{"formula": "A15 V3Pd", "sg": "Pm-3n", "case": "Ru incorporated on the vanadium sublattice, sublattice concentration 1/24", "xc": "r2SCAN+rVV10", "density of states N(E) averaged over approximately EF ± 0.4 eV [states/eV per atom]": 1.223}
{"formula": "niobium selenide NbSe2", "sg": "P63/mmc", "xc": "r2SCAN+rVV10", "density of states N(E) averaged over approximately EF ± 0.4 eV [states/eV per atom]": 0.605}
{"formula": "scandium zinc germanide Sc2Zn3Ge", "sg": "Fmmm", "xc": "DFT (r2SCAN)", "density of states N(E) averaged over approximately EF ± 0.4 eV [states/eV per atom]": 0.516}
{"formula": "intermetallic Y5Ru2Au", "sg": "Fmmm", "case": "neutral Ar in an interstitial position, cell size N_atoms = 32", "xc": "DFT (PBEsol)", "density of states N(E) averaged over approximately EF ± 0.4 eV [states/eV per atom]": 0.764}
{"formula": "V3TeSe", "sg": "Cmcm", "xc": "LDA (VWN)", "density of states N(E) averaged over approximately EF ± 0.4 eV [states/eV per atom]": 0.792}
{"formula": "intermetallic NdPt5", "sg": "P6/mmm", "xc": "DFT (r2SCAN)", "density of states N(E) averaged over approximately EF ± 0.4 eV [states/eV per atom]": 1.058, "spin polarisation in the vicinity of the Fermi level [%]": 43.14, "maximum site-projected spin moment [μB]": 3.286}
{"formula": "ruthenium palladium nickel silicide Ru2PdNiSi4", "sg": "Pm", "xc": "DFT (r2SCAN)", "density of states N(E) averaged over approximately EF ± 0.4 eV [states/eV per atom]": 0.282}
{"formula": "intermetallic HfTaNi6", "sg": "P-6m2", "case": "Al incorporated on the Ni sublattice (site 1 of 2), sublattice concentration 1/18", "xc": "HISS", "density of states N(E) averaged over approximately EF ± 0.4 eV [states/eV per atom]": 0.284}
{"formula": "Cu2GeSeTe2", "sg": "Cmc21", "case": "neutral Se vacancy, 36-atom cell", "xc": "DFT (PBEsol)", "remark": "doubtful: it relaxed to a cell whose proportions differ from the given one's by over 8%", "density of states N(E) averaged over approximately EF ± 0.4 eV [states/eV per atom]": 0.338}
{"formula": "Mg2RhAu4", "sg": "I4/mmm", "xc": "SCAN+rVV10", "density of states N(E) averaged over approximately EF ± 0.4 eV [states/eV per atom]": 0.400}
{"formula": "tantalum silicide Ta5Si3", "sg": "Fmmm", "xc": "DFT-LDA", "density of states N(E) averaged over approximately EF ± 0.4 eV [states/eV per atom]": 0.364}
{"formula": "Ta3Nb2CrC6", "sg": "P3m1", "xc": "r2SCAN+rVV10", "density of states N(E) averaged over approximately EF ± 0.4 eV [states/eV per atom]": 0.308, "spin polarisation in the vicinity of the Fermi level [%]": -2.32, "maximum site-projected spin moment [μB]": 2.262}
{"formula": "intermetallic La8Ru3Pt2", "sg": "P-1", "case": "neutral Pt-on-La antisite (site 2 of 4), cell size N_atoms = 26", "xc": "HISS", "density of states N(E) averaged over approximately EF ± 0.4 eV [states/eV per atom]": 0.476}
{"formula": "intermetallic La2Au4Ga3Al", "sg": "C222", "case": "Pd incorporated on the Au sublattice (site 2 of 3), sublattice concentration 1/12", "xc": "DFT (r2SCAN)", "density of states N(E) averaged over approximately EF ± 0.4 eV [states/eV per atom]": 0.473}
{"formula": "intermetallic Ta4Cr7Mo", "sg": "C2221", "case": "intermediate pair", "xc": "DFT (r2SCAN)", "density of states N(E) averaged over approximately EF ± 0.4 eV [states/eV per atom]": 0.955, "binding energy Eb of the defect pair (negative for attraction) [eV]": -0.052}
{"formula": "magnesium nickel silicide MgNiSi", "sg": "Pnma", "xc": "HISS", "density of states N(E) averaged over approximately EF ± 0.4 eV [states/eV per atom]": 0.253}
{"formula": "intermetallic Fe4Ir7Ni", "sg": "P-3m1", "case": "Ru incorporated on the Fe sublattice (site 1 of 2), 25% Ru-doped", "xc": "DFT-LDA", "density of states N(E) averaged over approximately EF ± 0.4 eV [states/eV per atom]": 1.254, "spin polarisation in the vicinity of the Fermi level [%]": -3.08, "total spin moment per cell [μB]": 5.107, "maximum site-projected spin moment [μB]": 2.418}
{"formula": "intermetallic BaPd5", "sg": "P6/mmm", "case": "Cs incorporated on the Ba sublattice, sublattice concentration 1/6", "xc": "DFT (r2SCAN)", "density of states N(E) averaged over approximately EF ± 0.4 eV [states/eV per atom]": 0.871}
{"formula": "tantalum niobium molybdenum carbide Ta2Nb4MoC7", "sg": "R-3m", "case": "B incorporated on the C sublattice (site 2 of 4), 4.76% B-doped", "xc": "hybrid DFT (HSE06)", "remark": "doubtful: the cell isn't fully relaxed", "density of states N(E) averaged over approximately EF ± 0.4 eV [states/eV per atom]": 0.311}
{"formula": "intermetallic BaAuAl6", "sg": "P4/mmm", "case": "neutral Au-on-Al antisite (5-fold site), cell size N_atoms = 32", "xc": "DFT (r2SCAN)", "density of states N(E) averaged over approximately EF ± 0.4 eV [states/eV per atom]": 0.252}
{"formula": "zirconium gallium carbide Zr4GaC2", "sg": "Cmcm", "case": "neutral vacancy on the Ga sublattice, cell size N_atoms = 42", "xc": "DFT (r2SCAN)", "density of states N(E) averaged over approximately EF ± 0.4 eV [states/eV per atom]": 0.531}
{"formula": "zirconium platinum silicide Zr2PtSi2", "sg": "P4/mbm", "case": "Cu incorporated on the Pt sublattice, sublattice concentration 1/6", "xc": "BEEF-vdW", "density of states N(E) averaged over approximately EF ± 0.4 eV [states/eV per atom]": 0.443}
{"formula": "intermetallic YCu4", "sg": "Fmmm", "xc": "BLYP", "density of states N(E) averaged over approximately EF ± 0.4 eV [states/eV per atom]": 0.447}
{"formula": "zirconium nickel germanide ZrNi6Ge6", "sg": "P-31m", "xc": "DFT-LDA", "density of states N(E) averaged over approximately EF ± 0.4 eV [states/eV per atom]": 0.625}